DFT results

Ge<sub>2</sub>N<sub>3</sub>P (space group No. 4) by PBEsol+D3(BJ) (remark: doubtful: it includes the strain energy of another functional's geometry) => mixing enthalpy with respect to Pa-3 GeN<sub>2</sub> and Pa-3 GeP<sub>2</sub> 270.5 meV atom⁻¹